Simulation summary

[PBEsol] W2N (P63/mmc), O substituting for N, 1 in 8: density of states within about 0.4 eV of the Fermi energy = 0.571 states/eV per atom
[r²SCAN+SOC] ZrMo2N3 (P6_3/mcm), B(N) defect, dopant: B, 5.56%: density of states within about 0.4 eV of the Fermi energy = 0.413 states/eV per atom
[GFN1-xTB (tight binding)] Ge7Si4C (Cm), neutral Si(Ge) defect (site 5 of 7), 36-site supercell: density of states within about 0.4 eV of the Fermi energy = 0.124 states/eV per atom
[PBEsol] CaCu2O3 (Pmmn), Co substituting for Ca, 1 in 8: density of states within about 0.4 eV of the Fermi energy = 0.319 states/eV per atom, spin polarization P close to the Fermi level = -7.52 %, maximum local spin moment = 2.423 μ_B